Task: estimate the DFT-PBEsol result for hexagonal hafnium(III) nitride in P6₃/mmc (at 5 GPa, starting from the NiAs-type structure).
Answer: N(E) within ~0.2 eV of EF 0.368 states/eV per atom and enthalpy difference with respect to the P63/mmc structure 359.6 meV per atom